Calculated properties

amorphous InGaZnO4 with 6.9 OH per nm², band of the Ga-O stretch of O bonded to two Ga and two Zn (one mode per cell) at the reacting site before the step O-H* + O-ZnEt* → (O)2Zn* + C2H6 (earlier: ZnEt2 binds at O-H and loses Et as C2H6), 1.2 nm² cell; rev-vdW-DF2 (remark: such values missed their lab check in r2SCAN+rVV10; one small patch, and a learned potential made the glass; less sure, as it couples to atoms that were held); harmonic wavenumber: 491 cm⁻¹
amorphous SiO2 with 4.1 OH per nm², band of the bend of OH bonded to Si (mixed with the Si-O stretch of OH bonded to Si; motion of the slab's own bonds; the 3rd highest in wavenumber of 3 such; 2 modes per cell) at the reacting site before the step O-H* + SiMe3(NC4H8) → O-SiMe2(NC4H8)* + CH4, 1.5 nm² cell; r2SCAN+rVV10 (remark: such values missed their lab check in r2SCAN+rVV10; one small patch, and a learned potential made the glass); intensity-weighted band centre (harmonic): 862 cm⁻¹
β-Si3N4(0001) with 6.0 NH2 and 6.0 NH per nm², band of the symmetric N-H stretch of weakly hydrogen-bonded NH2 bonded to Si (one mode per cell) at the reacting site after the step N-H* + Ru(EtCp)(dmpd) → N-Ru(EtCp)* + Hdmpd (dmpd = 2,4-dimethylpentadienyl), 1.5 nm² cell; rev-vdW-DF2 (remark: such values missed their lab check in r2SCAN+rVV10; the product may have lower forms); harmonic wavenumber: 3337 cm⁻¹
OH-terminated α-Al₂O₃(0001) with 5.1 terminal OH nm⁻² and 5.1 bridging OH nm⁻², band of the bend of OH bonded to three Al (mixed with the antisymmetric Al-O stretch of OH bonded to three Al; the lower in wavenumber of 2 such; 7 modes per cell), A_cell = 1.4 nm²; PBEsol (remark: such values missed their lab check in r2SCAN+rVV10); intensity-weighted band centre (harmonic): 648 cm⁻¹
wurtzite gallium(III) nitride, phosphorus-nitrogen pair (P_{N}–Nᵢ), charge -1, C1 symmetry, local vibrational mode: the 2nd highest of 3 found about its light atoms, in a phonon gap; HSE06 at r2SCAN's lattice (remark: its lab check passed, but had no case like this); harmonic wavenumber: 403 cm⁻¹
HfO2 (space group Pca21), Zr on Hf's site next to interstitial H, charge -1, C1 symmetry, local vibrational mode: the highest of 3; HSE06 at r2SCAN's lattice; harmonic wavenumber: 1565 cm⁻¹
clean Si(001)-2×1, band of the bend of SiH bonded to C and two Si (mixed with the antisymmetric Si-C stretch of C bonded to four Si; skeletal bend at C bonded to four Si; the lower in wavenumber of 2 such; one mode per cell) at the reacting site after the step SiH2Cl2(g) → SiHCl2* + H* (at the two atoms of one dimer (bare Si and bare C)), 2.4 nm² cell; rev-vdW-DF2 (remark: the product may have lower forms; less sure, as it couples to atoms that were held); harmonic wavenumber: 580 cm⁻¹
Ru(0001), with a quarter layer of O in hcp hollows (2×2), band of the antisymmetric deformation of CH3 bonded to Ru (mixed with the antisymmetric deformation of CH3 bonded to In; 2 modes per cell) at the reacting site after the step InMe3 → InMe2* + Me*, 1.0 nm² cell; PBEsol (remark: such values missed their lab check in r2SCAN+rVV10; another conformer than in r2SCAN+rVV10; the product may have lower forms); intensity-weighted band centre (harmonic): 1359 cm⁻¹